At the HSE06 on r2SCAN+rVV10 geometries level, a vacuum-separated ZrO₂ (001) slab containing 3 cation planes and constructed from the non-centrosymmetric orthorhombic structure (space group Pca2_1) (polar axis c, with 2 H2O taken up on each face and 1 × (H⁺ taken off on the positive face and H⁺ added on the negative face) per 27 Å² cell) (remark: not checked against measurements; rough, as the bare film leaves this phase) shows a ΔE_ads per cell for H₂O on the clean film (negative for exothermic adsorption) of -4.552 eV.

According to r2SCAN+rVV10, a vacuum-separated HfO₂ (001) slab containing 6 cation planes and constructed from the non-centrosymmetric orthorhombic structure (space group Pca2_1) (polar axis c, with 1 × (3 O replaced by 2 N) on each face per 26 Å² cell, faces named by its polarization as cut) (remark: not checked against measurements; the film left that phase as it relaxed, and what it became depends on the search; rough, as the bare film leaves this phase) has an energy to replace 3 O of the bare film with 2 N, using NH₃ and producing H₂O (negative if favored) of 5.828 eV.

At the PBEsol on r2SCAN+rVV10 geometries level, a free-standing (011) film of 8 cation layers cut from polar orthorhombic (Pca21) Hf0.5Zr0.5O2 (polar axis c, Hf and Zr in alternate planes, 1×2 cell, with 1 × (F⁻ added on the positive face and O replaced by F on the negative face) per 75 Å² cell) (remark: not checked against measurements; includes the effect of the field from its faces' net charge; rough, as the bare film leaves this phase) shows a surface charge-pair formation energy E_f with respect to the clean film (per pair, HF in, H₂O out, favorable if negative) of -0.709 eV.